Q: What does optB88-vdW//rev-vdW-DF2 give for the reaction SiF4* → SiF3* + F* on Si-terminated Mo3Si(110) (remark: the same calculation in rev-vdW-DF2 missed its lab check)?
A: The activation energy (E$_{a}$) relative to the adsorbed reactant state is 0.66 eV and the energy of the activated complex relative to the reactant in the gas phase is 0.37 eV.

Q: What does r2SCAN+rVV10//rev-vdW-DF2 give for the reaction Mo(PhEt)2* → Mo(PhEt)* + PhEt* on Mo(110) precovered with 4.6 H per nm² (1.75 nm² cell, PhEt: ethylbenzene) (remark: the same calculation in rev-vdW-DF2 missed its lab check on clean surfaces' barriers; the path may rise further; only an estimate, as no saddle converged)?
A: The activation energy (E$_{a}$) relative to the adsorbed reactant state is 1.06 eV.

Q: What does optB88-vdW//rev-vdW-DF2 give for the reaction Co(PF3)2* → Co(PF3)* + PF3* on Si-terminated CoSi2(111) (remark: the same calculation in rev-vdW-DF2 missed its lab check)?
A: The activation energy (E$_{a}$) relative to the adsorbed reactant state is 0.81 eV.

Q: What does r2SCAN+rVV10//rev-vdW-DF2 give for the I dissociation step SiI$_{3}$OC(CH$_{3}$)(CHC(CH$_{3}$)(O))(ad) → SiI$_{2}$OC(CH$_{3}$)(CHC(CH$_{3}$)(O))(ad) + I(ad) on the Si-terminated IrSi(011) slab (bulk cell with b < a < c) (remark: the same calculation in rev-vdW-DF2 missed its lab check; a lower, chelated state may have been missed; the barrier may be too low, as DFT didn't follow the whole path)?
A: The activation energy (E$_{a}$) relative to the adsorbed reactant state is 0.52 eV.